First-principles data

H-covered NbN(100) at a coverage of 10.3 H atoms/nm², starting from the clean surface, 0.78 nm^2 surface supercell by r2SCAN+rVV10 (remark: a rebuilt layer, which a real surface needn't reach; from a provisional projection) => ⟨ICOHP⟩ of intact Nb–N back bonds, before modification, surface Nb sites taking up 1 added H -3.64 eV, ICOHP_avg,after of retained Nb–N back bonds for surface Nb coordinated by 1 added H -3.51 eV